First-principles data

| compound | symmetry | functional | energy of formation [eV/atom] | lab value |
|---|---|---|---|---|
| orthorhombic La3AlO6 | Cmc2_1, #36 | r2SCAN | -3.63 | - |
| orthorhombic CaSiN2 | Pna2_1, #33 | r2SCAN | -1.43 | - |
| monoclinic Zn(N3)2 | C2, #5 | HSE06 | 0.47 | Zn(N3)2 (phase not stated): formation enthalpy = 52 kcal/mol (298.15 K) |
| cubic Zn3BeSe4 | P-43m, #215 | r2SCAN+rVV10 | -0.84 | - |
| Pb5Te2 | R-3m | r2SCAN | -0.12 | - |
| orthorhombic Y3Cu3O8 | Cmc2_1, #36 | r2SCAN+U | -2.43 | - |
| tetragonal YRhPdSb | P4/nmm, #129 | r2SCAN | -0.81 | - |
| monoclinic Cs3TaNb2O6F6 | Pc, #7 | r2SCAN | -3.16 | - |
| tetragonal HfZrCu | P4/nmm, #129 | r2SCAN | -0.14 | - |
| monoclinic GeIrSe | P2_1/c, #14 | r2SCAN+rVV10 | -0.51 | - |
| rhombohedral LaCo4Sn3Sb9 | R3, #146 | r2SCAN+rVV10 | -0.28 | - |
| K10Zn4Ge4SeS16 | R3m | HSE06 | -1.06 | - |
| tetragonal HfAlAs | P4/nmm, #129 | PBEsol | -0.56 | - |
| tetragonal ScZr4N4 | I4/m, #87 | r2SCAN | -1.79 | - |
| K3In3Ge12Si8 | Pm-3n | r2SCAN | -0.10 | - |
| tetragonal La4O5 | I4/m, #87 | PBEsol | -3.03 | - |
| GeI2 | P63/mmc | r2SCAN+D4 | -0.18 | GeI2 (P-3m1): formation enthalpy = -92 kJ/mol (298 K) |
| Al5SiAs4 | I-4 | r2SCAN | -0.38 | - |
| Pt2GaSbS2 | P21 | HSE06 | -0.65 | - |
| rhombohedral V6O7 | R-3, #148 | r2SCAN | -2.42 | - |
| triclinic LaCu3FeHfTi2O12 | P-1, #2 | r2SCAN+U | -2.51 | - |
| orthorhombic Sc4As3Se | Cmmm, #65 | r2SCAN | -1.70 | - |
| cubic TaRhGe | F-43m, #216 | r2SCAN+rVV10 | -0.61 | - |
| cubic RhBi3 | Im-3, #204 | r2SCAN | -0.18 | - |